Computed values

| Compound | Case | Functional | Remark | Isotropic Mo-95 hyperfine coupling constant of the atom with the largest spin density, charge state -1 [MHz] |
|---|---|---|---|---|
| near-interface V_Mo in a-HfO2/1L MoS2 | 3.1 Å into the monolayer MoS2 from interface 2, at a site bonded to 6 S | HSE06+D3(BJ) | one site in one model; the carrier is trapped on other atoms nearby; this method missed its lab check | 50.8 |